the gas-phase reaction H2O + Si(NH2)4 → NH3 + Si(OH)(NH2)3, second reactant: a molecular model of an amino group; surface modeled: silicon nitride by PBE0-D3(BJ)//ωB97X-D3(BJ) (remark: not checked against measurements) => ΔH_r(T = 298 K) -42.1 kJ mol⁻¹
amorphous In-Ga-Zn oxide (In:Ga:Zn = 1:3:2), O atom (of a hydroxyl; neighbours Ga at 1.91 Å (which has 4 O), Zn at 2.02 Å (4 O), In at 2.53 Å (5 O); H at 0.975 Å; 0.98 Å from the defect) at interstitial H (charge +1; as a hydroxyl; nearest metals Ga at 2.4 Å, Zn at 2.5 Å, Ga at 2.9 Å, In at 3.0 Å and In at 3.0 Å) by r2SCAN (remark: not checked against measurements; a learned potential made the glass; without the cell's charged background, about 0.2 eV higher per unit of positive charge; with the core hole its sign may differ) => O 1s XPS binding energy shift (initial-state approximation) referenced to the mean of all O sites in the defect-free film 1.24 eV, initial-state ΔBE(O 1s) vs. the same atom without the defect 2.05 eV
clean (110)-oriented GaAs surface, Cl atom (bonded to Hf, and to Ga of the surface; one of 2 alike) of intact adsorbed HfCl4, surface concentration Γ = 0.74 nm⁻² by r2SCAN ΔSCF on r2SCAN+rVV10 geometries (remark: its lab check passed, but had no case like this) => Cl 2p3/2 BE (vs. E_vac of the adsorbate-free surface, one-point calibration to experiment) 204.00 eV
amorphous HfO2 with 6.7 OH per nm², reaction O-H* + MoO2Cl2 → O-MoO2Cl* + HCl at a full inhibitor layer of butylphosphonic acid (bound by BuPO3H2 + OH* → PC4H10O3* + H2O; 3.3 per nm²), 1.19 nm² cell, gas at 10 Pa by transition-state theory on HSE06-D3(BJ)//r2SCAN+rVV10 (remark: not checked against measurements; one patch of a glass that a learned potential made; with estimated vibrations) => base-10 logarithm of the per-site net rate in s⁻¹ at 250 °C, assuming no competing reactions -1.6, base-10 logarithm of the per-site net rate in s⁻¹ at 400 °C, assuming no competing reactions -1.4, base-10 logarithm of the per-site net rate in s⁻¹ at 550 °C, assuming no competing reactions -1.3
non-crystalline InGaZnO₄, O atom (neighbours Zn at 2.02 Å (which has 3 O), Zn at 2.03 Å (4 O), In at 2.16 Å (6 O), In at 2.17 Å (6 O); 2.52 Å from the defect) at an O vacancy (charge 0; the missing O was bonded to 1 Ga and 2 Zn; nearest metals Ga at 1.5 Å, Zn at 1.5 Å, Zn at 2.2 Å, Ga at 3.2 Å and Ga at 3.6 Å), 1 eV broadening, energies calibrated against the measured ZnO peak by r2SCAN with a full core hole (remark: such values missed their lab check; a learned potential made the glass) => O K-edge absorption onset at a cross section of 0.25 Mb 531.63 eV, spectral centroid E_c of the oxygen K-edge absorption in the range 528 to 548 eV 538.59 eV, energy position of peak 1 of 2 in the O K-edge X-ray absorption near-edge structure 533.2 eV, energy of the 2nd of 2 maxima in the oxygen K-edge X-ray absorption spectrum 538.7 eV
Si(100)-(2×1) with one OH and one H on each dimer (OH all on the same side of the row) and adsorbed N₂H₄, 0.85 intact molecules per nm² by RPBE-D3//r2SCAN+rVV10 (remark: not checked against measurements) => E_ad (negative values indicate attraction to the surface) -0.76 eV
Si–Si scission by aqueous HF/CH3COOH in Si(SiH₃)(OH)₂-SiH₃ (Si cluster model), 3 more waters included explicitly, 1 mol dm⁻³ etchant with its components already associated, proceeds associatively, not by the lowest path found by r2SCAN-D4/SMD//B3LYP-D4 (remark: this method missed its lab check) => ΔG‡(25 °C, largest rise from reactants or any earlier minimum) 76.1 kJ mol⁻¹
Sn interstitial in a-AlN, charge state q = +2, electron chemical potential at midgap, average over the cells' most stable sites by HSE06 on r2SCAN geometries (remark: not checked against measurements; a learned potential made the glass; the glass settled further in some cells) => E_sol (ref. free Sn atom) -0.56 eV
dissociation of SiBrCl₃* into SiBrCl₂* and Cl* on the Si-terminated TiSi(210) surface (lattice parameters b < c < a) by rev-vdW-DF2 (remark: this method missed its lab check) => intrinsic activation energy of the surface step, from the adsorbed reactant 0.40 eV, transition-state level on the energy profile, with the gas-phase reactant as zero -0.27 eV
single substitutional Ag impurity in the surface plane of Cu(111) by r2SCAN+rVV10 on rescaled rev-vdW-DF2 geometries (remark: the same calculation in rev-vdW-DF2 missed its lab check on pure metals) => ΔE_sub (Ag from Ag(s), Cu to Cu(s)) -0.02 eV, E_segr from a like site at 4.1 Å depth to this site (negative if exothermic) -0.56 eV
monoclinic ZrO₂, iron on the zirconium site, charge +1, spin 5/2, about C1 symmetry, nucleus: O with 1 Fe at 2.22 Å and 2 Zr at 2.25 to 2.28 Å, 2.22 Å from the atom with the most spin by r2SCAN on HSE06 geometries => ¹⁷O quadrupolar coupling constant C_Q -13.4 MHz, integrated spin magnetization in the atom's Voronoi volume 0.901 electrons
Ru interstitial in a-Al₃O₃N, charge state q = +2, electron chemical potential at midgap, average over the cells' most stable sites by HSE06 on r2SCAN geometries (remark: not checked against measurements; a learned potential made the glass) => E_sol (ref. free Ru atom) -2.26 eV
clean TiN (100) facet, reaction Ru(EtCp)2 → C14H17Ru* + H* (by C-H scission, on the surface's metal atoms; Ru(EtCp)2 = bis(ethylcyclopentadienyl)ruthenium) at a full inhibitor layer of butanethiol (bound by BuSH → C4H9S* + ½ H2; 5.6 per nm²), less one molecule per cell,, at a gas pressure of 10 Pa, in a 1.78 nm² simulation cell by transition-state theory on rev-vdW-DF2//r2SCAN+rVV10 (remark: not checked against measurements; from a constrained structure, not a true saddle; the inhibitors move aside, over an unknown barrier; the reference layer relaxed to a lower form; with estimated vibrations) => Arrhenius activation energy at 250 °C, relative to the adsorbed state 2.91 eV, log10[k(250 °C)/s⁻¹] for the adsorbed precursor state reacting -14.6, log10 of the reaction probability at 250 °C -28.5
amorphous SiO2 with 4.1 OH per nm², surface Si atom (bonded to 4 O, and to O of the adsorbate; 1.4 Å below the adsorbate-free surface's top heavy atom) beside intact adsorbed Ti(OMe)4, coverage 0.69 per nm² by r2SCAN ΔSCF on r2SCAN+rVV10 geometries (remark: its lab check passed, but had no case like this; one small patch, and a learned potential made the glass; the surface is metastable, as it has a lower form) => Si 2p3/2 BE (vs. E_vac of the adsorbate-free surface, one-point calibration to experiment) 109.05 eV, Si 2p3/2 binding energy shift relative to the substrate peak 0.19 eV, Si 2p3/2 XPS shift due to initial-state effects, measured from the substrate's own peak 0.38 eV, final-state term of ΔE_B(Si 2p3/2) relative to the substrate peak -0.19 eV
amorphous oxide of Ga and Zn in the atomic ratio 1:2, O atom (neighbours Ga at 1.83 Å (which has 3 O), Zn at 1.95 Å (4 O), Zn at 2.01 Å (4 O); 3.25 Å from the defect) at an O vacancy (charge +1; the missing O was bonded to 1 Ga and 3 Zn; nearest metals Ga at 1.7 Å, Zn at 1.8 Å, Zn at 2.6 Å, Zn at 2.6 Å and Zn at 3.5 Å) by LAK on r2SCAN geometries (remark: not checked against measurements; a learned potential made the glass; this form is never the stable one in HSE06) => ¹⁷O isotropic hyperfine coupling constant -47.6 MHz, smallest-magnitude principal value of the ¹⁷O hyperfine tensor -35.3 MHz, principal value of A(¹⁷O) with the second-largest magnitude -35.8 MHz, ¹⁷O hyperfine principal value (largest in magnitude) -71.6 MHz
the gas-phase reaction SiHMe(OEt)2 → Si(OEt)2 + CH4 by transition-state theory on r2SCAN-D4//PBE0-D3(BJ) (remark: not checked against measurements) => lg(k∞/s⁻¹) at T = 200 °C -23.9, lg(k∞/s⁻¹) at T = 300 °C -17.4, lg(k∞/s⁻¹) at T = 400 °C -12.8
amorphous oxide of Ga and Zn in the atomic ratio 1:1, O atom (bonded to 1 Ga and 3 Zn; 3.98 Å from the defect) at an O vacancy holding one H (charge +1; as H on metal; the missing O was bonded to 1 Ga and 3 Zn; nearest metals Zn at 1.7 Å, Zn at 1.8 Å, Zn at 2.6 Å, Ga at 3.2 Å and Ga at 3.2 Å) by HSE06 on r2SCAN geometries (remark: such values missed their lab check; a learned potential made the glass; includes a lasting rearrangement of the glass) => ¹⁷O quadrupolar coupling constant C_Q 2.33 MHz
amorphous Al2O3 with 7.2 OH per nm², reaction Mo(C6H6)2 → Mo(C6H6)* + C6H6 at a full inhibitor layer of (dimethylamino)trimethylsilane (bound by SiMe3(NMe2) + H* → SiC3H9* + C2H7N; 2.7 per nm²), less one molecule per cell,, 1.11 nm² cell, gas at 10 Pa by transition-state theory on rev-vdW-DF2//r2SCAN+rVV10 (remark: not checked against measurements; a structure isn't fully relaxed; from a constrained structure, not a true saddle; one patch of a glass that a learned potential made; the slab has a lower form; the true top may be higher; with estimated vibrations) => base-10 logarithm of the per-site net rate in s⁻¹ at 150 °C, assuming no competing reactions -14.0, base-10 logarithm of the per-site net rate in s⁻¹ at 250 °C, assuming no competing reactions -10.7, base-10 logarithm of the per-site net rate in s⁻¹ at 350 °C, assuming no competing reactions -8.4
P-4m2 Si₃Ge with 3.8×10²⁰ Ga atoms/cm³ occupying 3.12% of the Ge positions, atomically ordered alloy, neutral dopants on a regular lattice, r2SCAN cell of the dopant-free crystal, SOC off by LAK on r2SCAN geometries (remark: the same calculation in HSE06 missed its lab check) => rigid-band optical effective mass of the undoped host along the c axis at the same hole density 0.338 m₀, optical (conductivity) effective mass of holes normal to the c axis (undoped host, RBA, same carrier density) 0.341 m₀
amorphous oxide of In and Ga in the atomic ratio 1:1, In atom (bonded to 6 O; 3.85 Å from the defect) at an O vacancy holding two H (charge 0; as two H on metals; the missing O was bonded to 1 In and 2 Ga; nearest metals Ga at 1.9 Å, Ga at 2.0 Å, In at 2.2 Å, In at 3.2 Å and Ga at 3.2 Å) by r2SCAN (remark: such values missed their lab check, which had only other elements; a learned potential made the glass) => ¹¹⁵In quadrupolar coupling constant C_Q 126 MHz, η_Q 0.76
wurtzite Al0.67Sc0.33N with La on 8.33% of the cation sites, stress-free, one quasi-random Al28Sc16La4N48 cell, single domain by r2SCAN+rVV10 => clamped-ion piezoelectric coefficient e33 -0.56 C/m2, e33^int 2.96 C/m2, clamped-ion elastic constant C33 348 GPa
single gas-phase pair of neutral Ru and Cd atoms, lowest state identified, spin-unrestricted SCF by scalar-relativistic Hartree-Fock (remark: unlike r2SCAN's) => number of spin-up minus spin-down electrons with the atoms 2 Å apart 4
La,Al-codoped polar orthorhombic (Pca2_1) ZrO₂ with La on 6.25% and Al on 6.25% of the cation sites and compensating vacancies on 3.12% of the O sites, σ = 0, one Zr₂₈La₂Al₂O₆₂ SQS supercell, coherent polarization reversal with polar/spacer layer exchange by r2SCAN+rVV10 (remark: the polar phase is strongly distorted; includes an atom's hop to another site) => mean distance moved by the anions relative to the cations 0.474 Å, effective charge per anion over the polarisation reversal path -1.96 e
surface decomposition of CH₃CH* to CH₂CH* + H* on the Si termination of tetragonal-phase WSi₂(112) by optB88-vdW//rev-vdW-DF2 (remark: not checked against measurements; the surface itself rearranges) => reaction energy for separately adsorbed reactants and products -0.05 eV
full-Heusler ScPd₂Sn, DFT-r2SCAN optimised crystal structure by r2SCAN + Boltzmann transport with a constant mean free path (remark: this method missed its lab check) => apparent carrier concentration from the magnitude of the mean Hall coefficient at 295 K 1.63 ×10²² cm⁻³, μ_Hall/ℓ (T = 295 K, MFP ℓ in nm) 2.74 cm²/(V s)
amorphous Si₃N₄ with 4.3×10¹⁴ cm⁻² NH₂ and 4.3×10¹⁴ cm⁻² NH, reaction [C2H3O2]* + TiCl4 → Cl* + [C2H3O2]TiCl3 at a full inhibitor layer of acetic acid (bound by AcOH + NH2* → C2H3O2* + NH3; 4.3 per nm²), 1.16 nm² surface unit cell by r2SCAN+rVV10 (remark: not checked against measurements; its edge-sharing tetrahedra may be unusually reactive; one patch of a glass that a learned potential made; the slab has a lower form) => E_TS relative to the separated reactants 0.64 eV, reaction barrier from the adsorbed state 1.72 eV, reaction energy from the separated reactants to the separated products 0.34 eV
Gd/Ta co-doped tetragonal ZrO₂ (P42/nmc) with 3.12% Gd and 3.12% Ta on the cation sites, σ = 0, single SQS configuration, Zr₃₀GdTaO₆₄ by r2SCAN+rVV10 => effective coordination number around Gd 7.7, average bond length l_av of Gd 2.325 Å, effective coordination number around Zr 6.7, average bond length l_av of Zr 2.154 Å, effective coordination number around Ta 4.4, average bond length l_av of Ta 1.935 Å
amorphous SiO₂ containing one OH for every six silicon atoms (simulated as Si₃₆O₇₅H₆), one HF molecule, lowest-energy interstitial site of one cell, centre 2.55 Å from the nearest pristine host atom, shortest contact with the host H···O 1.59 Å by r2SCAN+rVV10 (remark: not checked against measurements; the glass is a bond-switching model) => energy of solution from the gas phase (negative if energetically favourable) -0.68 eV, zero-point energy correction to the solution energy 0.08 eV
single Hf adatom on a free-standing pristine InSe monolayer by RPBE on r2SCAN+rVV10 geometries (remark: not checked against measurements; the atom pulls one of the sheet's from its place) => through-plane migration barrier across the sheet from the landing site 1.34 eV
reaction PHBr₂(g) → PHBr(g) + Br(g) by CCSD(T)//ωB97X-D3(BJ) (remark: not checked against measurements) => BDE(0 K) 2.61 eV
gaseous IrOBr2, name: dibromooxoiridium by ωB97X-D3(BJ) => vibrational zero-point energy 0.127 eV
Mo(110) with half a monolayer of O adsorbed at three-fold hollows in a (2×1) pattern, C atom (bonded to 2 H and 2 C; one of 2 alike) of intact adsorbed BuNH2, surface concentration Γ = 0.89 nm⁻² by r2SCAN on r2SCAN+rVV10 geometries (remark: the hole is probably overscreened in this small cell) => final-state partial charge on C from Bader analysis, including the charge of the core hole -1.08 e, core-hole-induced increase in the adsorbate's Bader electron count (overestimates CT) 0.24